Computed values

Crystal	Symmetry	System	Theory	Remark	Result
trigonal CaAl2Ge2	P-3m1, no. 164	uniaxially strained by +1.6% along [0001]	PET-OMAD-S (machine-learned potential)	-	energy relative to the unstrained cell 1.425 meV/atom; uniaxial stress, positive in tension 1.343 GPa
cubic RuCoAl2	Fm-3m, no. 225	-2.4% strain along the [111] axis, no transverse cell relaxation	PET-OMat-S (machine-learned potential)	-	energy relative to the unstrained cell 8.433 meV/atom; uniaxial stress, positive in tension -9.255 GPa
orthorhombic ordered Ga0.75Al0.25As	Pmm2, no. 25	+2% biaxial strain parallel to (100), zero out-of-plane strain	PET-OMAD-S (machine-learned potential)	-	energy relative to the unstrained cell 8.575 meV/atom; mean in-plane stress, positive in tension 2.867 GPa
orthorhombic ordered LiCl0.75Br0.25	Cmmm, no. 65	-3% strain along the [100] axis, no transverse cell relaxation	revPBE	-	energy relative to the unstrained cell 3.149 meV/atom; uniaxial stress, positive in tension -1.724 GPa
orthorhombic PdNiGe2	Pmn21, no. 31	under biaxial strain of +0.75% in the (001) plane	SevenNet-l3i5 (machine-learned potential)	-	energy relative to the unstrained cell 0.604 meV/atom; mean in-plane stress, positive in tension 0.856 GPa
orthorhombic SrPbHf2O6	Pmm2, no. 25	under biaxial strain of -3% in the (001) plane	DFT-PBE	doubtful	energy relative to the unstrained cell 21.60 meV/atom
ThCr2Si2-type BaNi2As2	-	uniaxially strained by -1% along [001]	MACE-MPA-0 (machine-learned potential)	-	energy relative to the unstrained cell 0.263 meV/atom; uniaxial stress, positive in tension -0.424 GPa
CuAu-ordered GaAlN2	P-4m2	-1.5% biaxial strain in the (110) plane, other dimensions held	DFT-PBE	-	energy relative to the unstrained cell 6.762 meV/atom; mean in-plane stress, positive in tension -6.492 GPa
tetragonal Li6O2ClBr	P4/mmm, no. 123	+2% biaxial strain parallel to (001), zero out-of-plane strain	DFT (LDA)	-	energy relative to the unstrained cell 3.925 meV/atom; mean in-plane stress, positive in tension 2.650 GPa
monoclinic ordered Hf0.5Zr0.5O2	P21/m, no. 11	under biaxial strain of +2.4% in the (010) plane	PET-OMat-S (machine-learned potential)	-	energy relative to the unstrained cell 9.503 meV/atom; mean in-plane stress, positive in tension 5.124 GPa
CuAu-ordered CuInS2	P-4m2	-2% uniaxial strain along [100]	DFT-PBEsol	-	energy relative to the unstrained cell 2.196 meV/atom; uniaxial stress, positive in tension -1.620 GPa
LaYO3	P3m1	+1.5% biaxial strain in the (10-10) plane	DFT-PBE	-	energy relative to the unstrained cell 1.298 meV/atom; mean in-plane stress, positive in tension 0.981 GPa
tetragonal MnFePtNi5	P4/mmm, no. 123	-1.5% biaxial strain parallel to (100), zero out-of-plane strain	MACE-MPA-0 (machine-learned potential)	-	energy relative to the unstrained cell 7.828 meV/atom; mean in-plane stress, positive in tension -7.323 GPa
hexagonal Na3Sb	P63/mmc	+3% uniaxial strain along [1-100]	DFT-r2SCAN	-	energy relative to the unstrained cell 2.365 meV/atom; uniaxial stress, positive in tension 0.931 GPa
ZnTe	P63mc	+2% biaxial strain in the (0001) plane	PET-MAD-S 1.6+D3(BJ) (machine-learned potential)	-	energy relative to the unstrained cell 6.828 meV/atom; mean in-plane stress, positive in tension 1.933 GPa
cubic ordered Sn0.125Si0.375Ge0.5	P-43m, no. 215	under biaxial strain of -2% in the (001) plane	DFT-PBE	-	energy relative to the unstrained cell 7.735 meV/atom; mean in-plane stress, positive in tension -2.661 GPa